DFT results

[HSE06] Au on Si's site near the interface of pseudomorphic Si0.75Ge0.25 on Si(001), 2.0 Å on the Si side of interface 1, site bonded to 4 Si atoms (remark: one site in one model): optical (vertical) defect level for charge 0 → -1, referenced to the valence band edge of Si₀.₇₅Ge₀.₂₅ = 0.53 eV, relaxation energy after the vertical transition from charge 0 to -1 = 0.16 eV, optical (vertical) defect level for charge -1 → 0, referenced to the valence band edge of Si₀.₇₅Ge₀.₂₅ = 0.22 eV, relaxation energy after the vertical transition from charge -1 to 0 = 0.14 eV, ΔQ between the relaxed geometries of charge states 0 and -1 = 2.4 amu^½ Å
[HSE06] near-interface germanium interstitial in HfO₂/SiO₂/strained Si₀.₇₅Ge₀.₂₅(001) (lattice-matched in plane to Si), 1.4 Å into the amorphous SiO2 from interface 4, the lower (001) face of Si0.75Ge0.25 against SiO2, bonded to 3 O at charge +2, bonded to 1 H + 1 O + 2 Si at charge 0 (remark: one site in one model; a metastable level; its depth differs with its charge; this method missed its lab check; includes rebonding): optical (vertical) defect level for charge +2 → +1, referenced to the valence band edge of Si₀.₇₅Ge₀.₂₅ = 0.99 eV, relaxation energy after the vertical transition from charge +2 to +1 = 0.90 eV, ΔQ between the relaxed geometries of charge states +2 and +1 = 43.0 amu^½ Å